First-principles data

[DFT-r2SCAN] Li4GeO4 (space group Cmcm): density = 3.19 g/cm³, energy above competing phases = -32 meV/atom, cohesive energy = 4.54 eV/atom